Computed values

At the r2SCAN+rVV10 level, Re cluster with 3 atoms on H-covered Si(111), at one H per top Si atom (lowest-energy structure found, surface reactions included) (remark: it reacts with the surface, and a lower structure may well be missing) shows a shortest Re-Re distance in the cluster of 2.35 Å, a d<sub>min</sub> to surface H of 1.64 Å, a cluster net spin magnetic moment from Hirshfeld analysis of 0.5 μB and an E<sub>adh</sub> (vs. isolated cluster at its as-adsorbed geometry, positive if bound) of 10.51 eV.